Simulation summary

Within r2SCAN+U, CuMoO4-III (space group No. 2) (element: O) is found to have an O vacancy formation energy E_vac at the surface of 2.77 eV. Within r2SCAN+U, monoclinic TiV2MoO10 (space group No. 4) is found to have an O vacancy formation energy E_vac at the surface of 1.81 eV. tetragonal Ba4Au2Sc2HfO8 (space group No. 139) (element: O) was studied in r²SCAN, where its O vacancy formation energy E_vac at the surface equals 6.73 eV. Within r2SCAN+U, trirutile V2WO6 (element: O) is found to have an O vacancy formation energy E_vac at the surface of 3.19 eV. Within r2SCAN+U, triclinic LiFeB2O5 (space group No. 2) (element: O) is found to have an O vacancy formation energy E_vac at the surface of 3.18 eV. Within r2SCAN+U, Ni2MoO6 (space group Pbcn) (element: O) is found to have an O vacancy formation energy E_vac at the surface of 0.63 eV. orthorhombic BaTa2O6 (space group No. 63) was studied in r²SCAN, where its O vacancy formation energy E_vac at the surface equals 5.28 eV. Within r²SCAN, monoclinic LaBiO4 (space group No. 4) is found to have an O vacancy formation energy E_vac at the surface of -0.18 eV. Within r2SCAN+U, monoclinic Sc7W3O20 (space group No. 13) (element: O) is found to have an O vacancy formation energy E_vac at the surface of 1.32 eV. Ca2FeGaO6 (space group P21/c) (element: O) was studied in r2SCAN+U, where its O vacancy formation energy E_vac at the surface equals -0.74 eV. Within r2SCAN+U, monoclinic SrMnO4 (space group No. 14) (element: O) is found to have an O vacancy formation energy E_vac at the surface of 0.63 eV.